DFT results

formula; symmetry; system; functional; DOS within ~0.4 eV of E_F [states/eV per atom]; relative energy taking the P-3m1 atomic ordering with 0% unlike-species pairs as zero [meV per atom]
ScTiPbN; P-3m1; P-3m1 order with 17% unlike pairs; r²SCAN+SOC; 0.501; 7.318